Simulation summary

DFT (PBEsol) gives the close-packed step with a triangular microfacet (type B) between (111) terraces of cobalt disilicide (CoSi₂) (fluorite structure, unreconstructed, terraces terminated by a complete Si-Co-Si trilayer, single-layer step, from vicinal (110) with terrace width 4.3 Å, third most stable edge termination in PBEsol at mid-range chemical potentials, lowest-coordinated atom 4-fold Co, Si deficit of 1 per period relative to bulk plus terraces) (remark: the same calculation in r2SCAN+rVV10 missed its lab check) a ledge energy per edge period with μ at the mean of its pure-element bounds of 1742 meV, a formation energy per unit length of step edge (chemical potentials centered between the pure-element bounds) of 463.6 meV/Å, a step formation energy per period in the Co-rich limit (μ_Co of pure Co) of 1304 meV and a step formation energy per period in the Si-rich limit (μ_Si of pure Si) of 2179 meV.